Task: estimate the PBEsol result for Ti4CoAlN2 in P-6m2 (+3% uniaxial strain along [0001], other dimensions held).
Answer: density of states within about 0.2 eV of the Fermi energy 0.765 states/eV per atom, strain energy E_s 10.65 meV per atom and uniaxial stress (+ tensile, − compressive) 9.245 GPa

Q: What does PBEsol give for TiPtPd2Si4 in Pm ([010]–[001] shear strain: +6.75%)?
A: The density of states within about 0.2 eV of the Fermi energy is 0.493 states/eV per atom, the strain energy E_s is 15.19 meV per atom and the τ is 4.793 GPa.

Q: What does WC give for BePbAs2 in R3m?
A: The density of states within about 0.2 eV of the Fermi energy is 0.132 states/eV per atom.

Q: What does vdW-DF give for FePd2Ni3 in P4mm (on the lattice of FeCo2Ni3)?
A: The density of states within about 0.2 eV of the Fermi energy is 1.172 states/eV per atom, the electron spin polarization in an energy window around E_F is -62.01 % and the largest local spin magnetic moment μ_spin is 2.581 Bohr magnetons.

Task: estimate the PBEsol result for tungsten phosphide (WP) in I41md.
Answer: density of states within about 0.2 eV of the Fermi energy 0.528 states/eV per atom, mean Fermi velocity ⟨v_F⟩ 4.826 10⁵ m/s, modulus of rigidity (Hill average) 124.1 GPa, E_VRH 321.4 GPa, elastic stiffness c11 430.0 GPa and elastic stiffness c12 205.7 GPa

Q: What does PBEsol give for WNbCN in I-4m2?
A: The density of states within about 0.2 eV of the Fermi energy is 0.503 states/eV per atom.

Task: estimate the PBE result for GdPt2AgZn2 in Imm2 (-2.4% biaxial strain in the (001) plane).
Answer: density of states within about 0.2 eV of the Fermi energy 0.442 states/eV per atom, electron spin polarization in an energy window around E_F -10.70 %, largest local spin magnetic moment μ_spin 6.804 Bohr magnetons, strain energy E_s 12.80 meV per atom and mean in-plane stress σ_∥ (positive = tensile) -4.968 GPa

Q: What does LDA give for Fe6GaSn in P-6m2 (FM)?
A: The density of states within about 0.2 eV of the Fermi energy is 0.573 states/eV per atom, the electron spin polarization in an energy window around E_F is -29.84 % and the largest local spin magnetic moment μ_spin is 2.151 Bohr magnetons.

Q: What does LDA give for MoReC2S2 in P2/m?
A: The density of states within about 0.2 eV of the Fermi energy is 0.372 states/eV per atom.

Task: estimate the r²SCAN result for ordered Sr0.5Ca0.5TaO3 in Imm2.
Answer: density of states within about 0.2 eV of the Fermi energy 0.272 states/eV per atom

Task: estimate the PW91 result for KTiO3 in P4mm.
Answer: density of states within about 0.2 eV of the Fermi energy 0.541 states/eV per atom

Q: What does r²SCAN give for HfMo2Cr in P2/m (+3.38% shear strain between [010] and [100])?
A: The density of states within about 0.2 eV of the Fermi energy is 0.817 states/eV per atom and the mean Fermi velocity ⟨v_F⟩ is 4.520 10⁵ m/s.